Co₂Mn₅Cr (space group I4/mmm, no. 139)
functional: r2SCAN
quadrupole coupling size (Co): 17.8 MHz
highest NQR line (Co): 3.70 MHz

Ni₃LiNa₂O₆ (space group P-1, no. 2)
functional: r²SCAN+U
quadrupole coupling size (Li): 0.116 MHz
highest NQR line (Li): 0.064 MHz

Pd₄MgSr₂Si₃ (space group P-4m2, no. 115)
functional: r2SCAN
quadrupole coupling size (Mg): 5.19 MHz
highest NQR line (Mg): 1.56 MHz

CuPdNi₂Sc₄ (space group R-3m, no. 166)
functional: r2SCAN
quadrupole coupling size (Pd): 17.6 MHz
highest NQR line (Pd): 5.29 MHz
field gradient Vzz (Cu): 0.48 ×10²¹ V/m²
field gradient's asymmetry (Cu): 0.00
quadrupole coupling size (Cu): 2.56 MHz
highest NQR line (Cu): 1.28 MHz

In₃ZnY₈ (space group P6₃mc, no. 186)
functional: r2SCAN
quadrupole coupling size (In): 61.7 MHz
highest NQR line (In): 9.72 MHz

Sn₃InIr₄La₂ (space group P-4m2, no. 115)
functional: r2SCAN
quadrupole coupling size (In): 79.1 MHz
highest NQR line (In): 13.2 MHz

Pd₂SrBa (space group Amm2, no. 38)
functional: r2SCAN
quadrupole coupling size (Sr): 23.9 MHz
highest NQR line (Sr): 3.97 MHz

Ba₃CoC₃N₃ (space group P6₃/m, no. 176)
functional: r2SCAN
quadrupole coupling size (Co): 15.2 MHz
highest NQR line (Co): 3.26 MHz
field gradient Vzz (C): -5.38 ×10²¹ V/m²
field gradient's asymmetry (C): 0.20
field gradient Vzz (N): -3.63 ×10²¹ V/m²
field gradient's asymmetry (N): 0.94